First-principles data

β-Si3N4(0001) with 6.0 NH2/nm² and 6.0 NH/nm², band of the Si-N stretch of NH2 bonded to Si (mixed with the motion of the slab's own bonds; 2 modes per cell) at the reacting site before the step N-MoF5* + NH3 → N-MoF4(NH2)* + HF (earlier: MoF6 binds at N-H and loses F as HF; one surface proton had also moved), 1.5 nm² cell / r2SCAN+rVV10 (remark: such values missed their lab check in r2SCAN+rVV10) / harmonic frequency ω of the band's lowest-frequency mode: 865 1/cm / upper end of the band's harmonic frequency range: 873 1/cm
Si(110)–H surface, band of the bend of SiH bonded to three Si (4 modes per cell) at the reacting site before the step H* + H* → H2(g) (at two bonded surface atoms (Si-H and Si-H)), 1.3 nm² cell / r2SCAN+rVV10 / harmonic frequency ω of the band's lowest-frequency mode: 610 1/cm / upper end of the band's harmonic frequency range: 645 1/cm
amorphous SiO2 with a surface OH density of 4.1 nm⁻², band of the O-H stretch of hydrogen-bonded OH bonded to Si (2 modes per cell) at the reacting site after the step O-H* + Si(nPr)(OMe)3 → O-Si(nPr)(OMe)2* + MeOH, 1.5 nm² cell / r2SCAN+rVV10 (remark: such values missed their lab check in r2SCAN+rVV10; one small patch, and a learned potential made the glass; the product may have lower forms) / harmonic frequency ω of the band's lowest-frequency mode: 3410 1/cm / upper end of the band's harmonic frequency range: 3441 1/cm / harmonic vibrational wavenumber for light polarised along the surface normal: 3435 1/cm / ν̃_harm for in-plane polarised light: 3422 1/cm